According to the free ion's multiplets, Ca₃SmMgCu (F-43m, #216) has a free f ion's effective moment at 300 K of 1.6 μB.
According to the free ion's multiplets, EuB2O3F2 (P31m) has a free f ion's effective moment at 300 K of 7.9 μB.
At the the free ion's multiplets level, NaGdSiS₄ (Pnma, #62) shows a free f ion's effective moment at 300 K of 7.9 μB.
According to the free ion's multiplets, EuBiO₂Br₂ (P4mm, #99) has a free f ion's effective moment at 300 K of 3.1 μB.
At the the free ion's multiplets level, SmAg₂Ge₂ (I4/mmm, #139) shows a free f ion's effective moment at 300 K of 1.6 μB.
At the the free ion's multiplets level, BiUTe (I4/mmm) shows a free f ion's effective moment at 300 K of 3.8 μB.
At the the free ion's multiplets level, Sm₂CuIn₃ (Pmm2, #25) shows a free f ion's effective moment at 300 K of 1.6 μB.
At the the free ion's multiplets level, ytterbium orthoarsenate (YbAsO₄) (I4₁/a, #88) shows a free f ion's effective moment at 300 K of 4.5 μB.
According to the free ion's multiplets, rock-salt samarium monobismuthide has a free f ion's effective moment at 300 K of 1.6 μB.
According to the free ion's multiplets, Sm₅Bi₃ (P6₃/mcm, #193) has a free f ion's effective moment at 300 K of 1.6 μB.
At the the free ion's multiplets level, RbEuAs₂O₇ (R3, #146) shows a free f ion's effective moment at 300 K of 3.1 μB.
At the the free ion's multiplets level, LiEuZn₃O₅ (R3m, #160) shows a free f ion's effective moment at 300 K of 3.1 μB.
At the the free ion's multiplets level, KYbO₂ (R-3m, #166) shows a free f ion's effective moment at 300 K of 4.5 μB.
According to the free ion's multiplets, LaYbAlO₄ (I4mm, #107) has a free f ion's effective moment at 300 K of 0.00 μB.
At the the free ion's multiplets level, RbEu(CO3)2 (R-3) shows a free f ion's effective moment at 300 K of 3.1 μB.
According to the free ion's multiplets, KEuPdO₃ (C2/m, #12) has a free f ion's effective moment at 300 K of 3.1 μB.
According to the free ion's multiplets, fergusonite ytterbium orthotantalate (C2/c, #15) has a free f ion's effective moment at 300 K of 4.5 μB.
At the the free ion's multiplets level, EuTiTaO₆ (P312, #149) shows a free f ion's effective moment at 300 K of 3.1 μB.
According to the free ion's multiplets, KYbMg₂O₄ (P4/mmm, #123) has a free f ion's effective moment at 300 K of 4.5 μB.
At the the free ion's multiplets level, EuBi₃O₄Br₄ (P4mm, #99) shows a free f ion's effective moment at 300 K of 3.1 μB.
According to the free ion's multiplets, NaEuAlNbO₆ (Cm, #8) has a free f ion's effective moment at 300 K of 3.1 μB.
According to the free ion's multiplets, EuPtN (P42/mmc) has a free f ion's effective moment at 300 K of 7.9 μB.
At the the free ion's multiplets level, Eu₂MgHfO₆ (R3, #146) shows a free f ion's effective moment at 300 K of 3.1 μB.
According to the free ion's multiplets, La₁₃Sm₃Mg₄Cu₄ (R3m, #160) has a free f ion's effective moment at 300 K of 1.6 μB.